Q: What does LDA give for SnZn2GeO6 (R3, rhombohedral) (+1.2% isotropic strain within the (0001) plane)?
A: The theoretical energy band gap is 1.89 eV.

Task: estimate the MACE-MPA-0 (machine-learned potential) result for Si2CO6 (C2, monoclinic).
Answer: Voigt–Reuss–Hill shear modulus 68.37 GPa and Young's modulus (Voigt–Reuss–Hill average) 163.5 GPa

Q: What does PET-OMat-S (machine-learned potential) give for SiSn (Amm2)?
A: The formation enthalpy is 0.35 eV per atom.

Task: estimate the r2SCAN result for MoW4C5 (Cm, monoclinic) (at a pressure of 5 GPa).
Answer: volume per atom 10.3 Å3/atom

Q: What does PBE+U give for Na3FeTi7O17 (Cm)?
A: The formation enthalpy is -3.13 eV per atom.

Task: estimate the HSE06 result for InSc3N4 (Cmmm, orthorhombic) (+2.4% isotropic strain within the (001) plane).
Answer: theoretical energy band gap 1.75 eV

Task: estimate the LDA result for Pd2PtFe9 (Cmmm, orthorhombic) (shear strain of +1.8% between the [100] and [010] directions).
Answer: magnetization M 1.88 μB per atom

Q: What does PET-OMat-S (machine-learned potential) give for LaBi2RuO6 (R3)?
A: The C11 is 133.0 GPa, the C12 is 130.1 GPa, the C13 is 75.74 GPa, the C33 is 109.7 GPa and the C44 is 27.46 GPa.